DFT results

LDA predicts that ordered In$_{0.875}$Al$_{0.125}$P$_{0.5}$As$_{0.5}$ in Cm has a calculated gap between filled and empty levels of 0.078 eV.

DD-RSH-CAM predicts that W substituting for Ge in Gd2GeO5 in P21/c (1 in 4) has a calculated gap between filled and empty levels of 3.139 eV, a net spin moment of the cell of 58 μB and a largest spin moment on one atom of 6.989 μB.

HSE06 gives chromium at the boron position in wurtzite boron nitride (1 out of 24) a calculated gap between filled and empty levels of 2.156 eV, a net spin moment of the cell of 3 μB and a largest spin moment on one atom of 2.718 μB.

PBEsol gives CuGa2AsS2 in I-4m2 a calculated gap between filled and empty levels of 0.050 eV.

optB88-vdW predicts that Cu2HgGeSSe3 in Cm has a calculated gap between filled and empty levels of 0.000 eV.

PBEsol predicts that the neutral arsenic vacancy in AsIrTe in Pmn2$_1$ (supercell of 24 atoms) has a calculated gap between filled and empty levels of 0.000 eV.

HSE06 gives tin at the antimony position (site 3 of 5) in Al$_2$AsGa$_4$Sb$_5$ in P3m1 (1 out of 20) a calculated gap between filled and empty levels of 0.000 eV.

PBEsol predicts that titanium at the chromium position in Cr$_3$MgS$_8$V in R3m (1 out of 6) has a calculated gap between filled and empty levels of 0.019 eV.

r2SCAN gives sulfur at the oxygen position (site 4 of 4) in Cs$_2$O$_{13}$V$_5$ in I4mm (1 out of 26) a calculated gap between filled and empty levels of 0.585 eV.

LDA predicts that ordered Sn$_{0.25}$Si$_{0.75}$ in P-4m2 has a calculated gap between filled and empty levels of 0.044 eV.

r2SCAN gives a neutral antimony self-interstitial in ordered In$_{0.625}$Al$_{0.375}$As$_{0.75}$Sb$_{0.25}$ in P1 (supercell of 32 atoms) a calculated gap between filled and empty levels of 0.000 eV.

PBEsol predicts that INaO$_4$ in C2/c has a calculated gap between filled and empty levels of 1.819 eV.

r²SCAN-L gives rhodium at the calcium position in PbCl2-type calcium difluoride (1 out of 8) a calculated gap between filled and empty levels of 1.480 eV.

HSE06 predicts that the neutral cadmium vacancy (next to 3 O and 1 S) in Cd$_2$OS in P3m1 (supercell of 36 atoms) has a calculated gap between filled and empty levels of 0.180 eV and a largest spin moment on one atom of 0.205 μB.

HSE06 predicts that silicon at the nitrogen position (next to 2 Ga and 4 Sc) in ordered Sc$_{0.75}$Ga$_{0.25}$N in Cmmm (25% Si-doped) has a calculated gap between filled and empty levels of 0.000 eV.

r2SCAN predicts that P substituting for Se (site 1 of 3) in Cd5HgSe3Te3 in P3m1 (1 in 9) has a calculated gap between filled and empty levels of 0.000 eV and a calculated widest gap near the Fermi level of 0.223 eV.

HSE06+D3(BJ) predicts that Pb substituting for Te in hexagonal GaTe in P63/mmc (1 in 16) has a calculated gap between filled and empty levels of 0.000 eV.

PBE0-1/3 predicts that MgO$_3$V in Cmcm has a calculated gap between filled and empty levels of 6.073 eV and a largest spin moment on one atom of 0.802 μB.

optPBE-vdW gives cobalt at the tantalum position in tantalum tetratelluride in Cccm (1 out of 8) a calculated gap between filled and empty levels of 0.000 eV.

PBEsol predicts that silicon at the aluminum position in Al$_2$P$_2$Sr in P6$_3$/mmc (1 out of 12) has a calculated gap between filled and empty levels of 0.000 eV.

HSE06 predicts that the neutral cesium vacancy in Cl$_6$Cs$_2$TiTl in R-3 (supercell of 30 atoms) has a calculated gap between filled and empty levels of 0.246 eV, a net spin moment of the cell of 2 μB and a largest spin moment on one atom of 0.893 μB.

LDA gives phosphorus at the sulfur position in stannic sulfide in C2/m (1 out of 24) a calculated gap between filled and empty levels of 0.675 eV.

LAK gives germanium at the selenium position in 1T-stannic selenide in P-3m1 (1 out of 18) a calculated gap between filled and empty levels of 0.000 eV.

HSE06+D3(BJ) gives the neutral bromine vacancy (site 2 of 2) in titanium(II) bromide in C2/m (supercell of 36 atoms) a calculated gap between filled and empty levels of 0.920 eV, a net spin moment of the cell of 1 μB and a largest spin moment on one atom of 1.449 μB.

DD-r²SCANH gives a neutral fluorine self-interstitial in F$_6$LiRbSi in P312 (supercell of 27 atoms) a calculated gap between filled and empty levels of 9.584 eV, a net spin moment of the cell of 1 μB and a largest spin moment on one atom of 0.861 μB.

HSE06 gives nitrogen at the oxygen position (next to 2 Mn and 1 W) in HfMn$_2$O$_8$W in Cmmm (1 out of 16) (remark: not the ground state) a calculated gap between filled and empty levels of 0.000 eV, a net spin moment of the cell of 15 μB and a largest spin moment on one atom of 3.740 μB.

RS-DDH predicts that the neutral copper vacancy in Cu$_2$Li$_2$O$_6$Te in C2/m (supercell of 33 atoms) (remark: doubtful: the step to a band edge, which was taken from another method's bands, may not hold here) has a calculated gap between filled and empty levels of 0.000 eV.

PBEsol predicts that zinc at the aluminum position (site 3 of 3) in Al$_3$As$_4$B$_3$Sb$_2$ in P3m1 (16.7% Zn-doped) has a calculated gap between filled and empty levels of 0.000 eV.

r2SCAN predicts that cadmium at the silver position in AgBiCa in Cmc2$_1$ (1 out of 8) has a calculated gap between filled and empty levels of 0.000 eV.

PBEsol gives erbium at the titanium position in c-titanium disulphide (1 out of 16) a calculated gap between filled and empty levels of 0.000 eV.

LAK gives the neutral phosphorus vacancy (site 1 of 4) in ordered NbAs$_{0.375}$P$_{0.625}$ in Amm2 (supercell of 32 atoms) a calculated gap between filled and empty levels of 0.000 eV.

TASK predicts that silicon at the phosphorus position in cobalt phosphoselenide in P2$_1$/c (1 out of 8) has a calculated gap between filled and empty levels of 0.000 eV.